Calculated properties

Within MACE-MPA-0 (machine-learned potential), Cu5AgO2 (Cm) (remark: doubtful: the cell and its end members may not have kept one structure) is found to have an alloy formation enthalpy from the P-31m parent compounds Ag3O and Cu3O of 7.725 meV per atom.
When unstrained DyIrSi3 (I4mm) is measured, the ordered moment is 8.7 μB (for Dy, average moment, incommensurate modulated structure, 161Dy Mossbauer). DyIrSi3 (I4mm) (+2% uniaxial deformation along [100]) was studied in r²SCAN (remark: doubtful: the cells may be in different spin or electronic states, so their differences needn't come from the stated change), where its DOS near E_F (about ±0.2 eV) equals 0.687 states/eV per atom, its spin polarization near E_F equals -63.48 %, its highest spin magnetic moment among all atomic sites equals 4.558 μ_B, its energy relative to the unstrained structure equals -12.36 meV per atom and its uniaxial stress (+ tensile, − compressive) equals 2.936 GPa.
Within PET-OMAD-S (machine-learned potential), InAl5As4P2 (P3m1) is found to have a formation energy of -0.41 eV per atom.
Within GGA-PBEsol, LiCa2PO (P4/mmm) is found to have a hole eff. mass (directional harmonic avg.) of 0.164 m₀, a G_VRH of 57.08 GPa, an isotropic Young's modulus in the Voigt–Reuss–Hill (VRH) scheme of 135.3 GPa, a C11 of 164.8 GPa and a C12 of 35.98 GPa.